First-principles data

Formula	Theory	Separation work [J/m^2]	Shortest film–substrate distance [angstrom]	Interface dipole potential step ΔV [eV]
C2/c Nb2O5(100) on P63/mmc MoSe2(0001)	r²SCAN+rVV10	0.405	3.03	0.288